| Crystal | Space group | System | Functional | Minimum F–Cu interatomic distance in charge state 0 [Å] | Minimum F–Cu interatomic distance in charge state -1 [Å] |
|---|---|---|---|---|---|
| Cu2O | Pn-3m | interstitial F | r²SCAN | 1.95 | 2.11 |